First-principles data

We ran WC on Ta3NbW2Mo2 in I4mm (remark: doubtful: it includes the strain energy of another functional's geometry) and found that its excess enthalpy over a mechanical mixture of P4/mmm Ta$_2$WMo and P4/mmm Nb$_2$WMo is -0.687 meV atom⁻¹.